Calculated properties

Within DD-r2SCANH with spin-orbit coupling, ClCs3S (space group Pnma) is found to have a smallest vertical gap relative to the band gap Eg, both from DD-r2SCANH of 0.00 eV.